| Compound | Symmetry | Method | Remark | Result |
|---|---|---|---|---|
| rhombohedral TbZrSe2 | R-3m | r²SCAN | 4f moments left out | largest atomic moment 0.43 μB; magnetisation 0.00 T; size of the spin polarisation at Fermi level 0.00 %; lead of parallel spins over the best other order -6 meV per magnetic atom |
| tetragonal Ta2W3Si10(103) | I4/mmm | r2SCAN+rVV10 | - | surface energy 2.77 J/m2 |
| orthorhombic BaMo2O4 | Pnma | r2SCAN+U | - | formation energy -2.26 eV/atom |
| PbZrMoO6 | R3m | a fit to the RPA's screening (on r2SCAN's bands) | - | inverse range of the screening 1.33 Å⁻¹ |